Calculated properties

Fe2Pt3Ni3 (No. 65), +3% axial strain in the [010] direction by PBE => net magnetic moment 1.21 μB/atom
Mn3Co3Ge2 (Amm2) by PBE (remark: doubtful) => net magnetic moment 1.05 μB/atom